First-principles data

Compound, Space group, Case, Theory, Computed band gap [eV], lab value
Ti2Tc2NiPdAl2, P-4m2, 1 + 1 superlattice, LDA, 0.00, -
rock-salt HgSe, -, -, LDA, 0.00, HgSe (F-43m): band gap = 0.0 eV (zero-gap material)